Computed values

Within r2SCAN+rVV10, polar orthorhombic (Pca21) ZrO2 with Mg on 6.25% of the cation sites and Nb on 12.5% of the cation sites (stress-free, one quasi-random Zr26Nb4Mg2O64 cell) is found to have a ⟨Z*⟩ of Nb of 6.21 e, a ⟨Z*⟩ of Zr of 5.40 e, a ⟨Z*⟩ of Mg of 2.42 e and a ⟨Z*⟩ of O of -2.66 e.